Calculated properties

tetragonal FeMn in P4/mmm, tetragonal, (100) in-plane biaxial strain of -4.5% / GGA-PBE (remark: doubtful) / DOS within ~0.2 eV of EF 1.512 states/eV per atom / ⟨vF⟩ 3.268 10⁵ m/s / energy difference ΔE with respect to the unstrained lattice 90.66 meV atom⁻¹ / mean in-plane stress σ∥ (positive = tensile) -32.57 GPa
α-Co / MS2 / DOS within ~0.2 eV of EF 0.821 states/eV per atom / spin polarization near the Fermi level -66.94 % / maximum atom-resolved spin moment 1.776 Bohr magnetons; vs observed: ordered moment 1.72 μB (for Co, 0 K, neutron diffraction)
Nb2Mo2CP3 in P3m1 / rev-vdW-DF2 / DOS within ~0.2 eV of EF 0.314 states/eV per atom
Cr₃Te₄, 2D form / GGA-PBEsol / DOS within ~0.2 eV of EF 0.502 states/eV per atom / spin polarization near the Fermi level 93.39 % / maximum atom-resolved spin moment 3.512 Bohr magnetons
orthorhombic Ga₄N₃As in Pmm2, orthorhombic / LDA / DOS within ~0.2 eV of EF 0.095 states/eV per atom
orthorhombic Sn₂CuAg₅ in Pmm2, orthorhombic / GGA-PBE / DOS within ~0.2 eV of EF 0.290 states/eV per atom
WTiSe3Te, sheet, +0.75% biaxial strain in its plane / GGA-PBE / DOS within ~0.2 eV of EF 0.562 states/eV per atom / energy difference ΔE with respect to the unstrained lattice 1.204 meV atom⁻¹ / mean in-plane stress (σxx + σyy)/2 (negative in compression) 0.797 N/m
tetragonal Pb₂YNaO₆ in P4/mmm, tetragonal, under 4 GPa / GGA-PBE (remark: doubtful) / DOS within ~0.2 eV of EF 0.043 states/eV per atom
tetragonal NbTaTiC₃ in I4mm, tetragonal / r²SCAN / DOS within ~0.2 eV of EF 0.324 states/eV per atom
WC-type NbN in P-6m2, hexagonal, under 10 GPa / LDA / DOS within ~0.2 eV of EF 0.122 states/eV per atom
hexagonal AgYGe in P-62m, hexagonal, -3% [11-20] uniaxial strain, lateral dimensions fixed / GGA-PBE (remark: doubtful: the k-mesh, or the interpolation on it, may be too coarse) / DOS within ~0.2 eV of EF 0.137 states/eV per atom
monoclinic BiSe in P2₁/c, monoclinic / PBE+D3(BJ) / DOS within ~0.2 eV of EF 0.346 states/eV per atom / relative energy vs. the P-3m1 polymorph 135.4 meV atom⁻¹
tetragonal AlCu₃ in P4/mmm, tetragonal / GGA-PBE / DOS within ~0.2 eV of EF 0.298 states/eV per atom / ⟨vF⟩ 10.67 10⁵ m/s
cubic Sc₂RhLi in Fm-3m, cubic / MS2 / DOS within ~0.2 eV of EF 0.610 states/eV per atom / ⟨vF⟩ 4.026 10⁵ m/s
hexagonal close-packed Sn / r²SCAN / DOS within ~0.2 eV of EF 0.495 states/eV per atom / energy referenced to the white-tin (A5) structure 120.8 meV atom⁻¹
tetragonal HgGeSeTe in P4/mmm, tetragonal, same cell size and shape as HgSnSeTe / r²SCAN / DOS within ~0.2 eV of EF 0.304 states/eV per atom / ⟨vF⟩ 5.973 10⁵ m/s